1. diamond cubic Si [Fd-3m], Al on Si's site next to N on Si's site, in its lowest form at each charge: DFT-HSE06 formation energy change ΔE_form of the defect in charge state 0 for a -1.5% hydrostatic change in cell volume -213 meV, formation energy change ΔE_form of the defect in charge state 0 for a +1.5% hydrostatic change in cell volume 202 meV, ΔE_f at -2% biaxial strain in the (001) plane, lowest-energy defect orientation, q = 0 -376 meV, ΔE_f at +2% biaxial strain in the (001) plane, lowest-energy defect orientation, q = 0 322 meV, ΔE_form (-1% strain, uniaxial stress ∥ [110], q = 0, most stable orientation) -88 meV, ΔE_form (+1% strain, uniaxial stress ∥ [110], q = 0, most stable orientation) 75 meV
2. MgO, interstitial hydrogen atom complexed with sodium incorporated on the magnesium sublattice, ground-state structure at each charge state q: DFT-HSE06 (remark: not checked against measurements) formation energy change ΔE_form of the defect in charge state 0 for a -1.5% hydrostatic change in cell volume 128 meV, formation energy change ΔE_form of the defect in charge state 0 for a +1.5% hydrostatic change in cell volume -128 meV, ΔE_f at -2% biaxial strain in the (001) plane, lowest-energy defect orientation, q = 0 220 meV, ΔE_f at +2% biaxial strain in the (001) plane, lowest-energy defect orientation, q = 0 -252 meV, ΔE_form (-1% strain, uniaxial stress ∥ [110], q = 0, most stable orientation) 32 meV, ΔE_form (+1% strain, uniaxial stress ∥ [110], q = 0, most stable orientation) -79 meV